First-principles data

TiCo4Al3 intermetallic (I4/mmm) was studied in DFT-PBEsol, where its formation energy per atom equals -0.61 eV per atom.
Within BEEF-vdW, Ti3Ni4 intermetallic (I4/mmm) is found to have a formation energy per atom of -0.35 eV per atom.
Within DFT-PBEsol, Sr2InAg4Ga3 (P-4m2) is found to have a formation energy per atom of -0.33 eV per atom.
Within SevenNet-0+D3(BJ) (machine-learned potential), ordered Mg0.2Hg0.8S (P3m1) (P3m1-type order, 10% pairs of dissimilar atoms) is found to have a formation energy per atom of -0.46 eV per atom.
Within DFT-r2SCAN, CuInSTe (R3m) is found to have a formation energy per atom of -0.41 eV per atom.
Within PBEsol+D3(BJ), NOCl (Pnma) (remark: doubtful: it includes the strain energy of another functional's geometry) is found to have a formation energy per atom of -0.14 eV per atom.
Ni5Mn3 intermetallic (I4/mmm) was studied in DFT-r2SCAN, where its formation energy per atom equals -0.19 eV per atom.
Within DFT-HSE06, LiVC2O6 (R-3) (remark: doubtful: it includes the strain energy of another functional's geometry) is found to have a formation energy per atom of -1.95 eV per atom.
Within SOGGA, ordered Ge0.8Sn0.2O (I4) is found to have a formation energy per atom of -0.95 eV per atom.
Within PET-MAD-S 1.6 (machine-learned potential), ZnTiPt6 (P4/mmm) is found to have a formation energy per atom of -0.71 eV per atom.
UNi6Ge6 (uranium nickel germanide) (P6/mmm) was studied in DFT-PBEsol, where its formation energy per atom equals -0.30 eV per atom.
HfTi2PdNi3As4 (Pm) was studied in MACE-MPA-0 (machine-learned potential), where its formation energy per atom equals -0.70 eV per atom.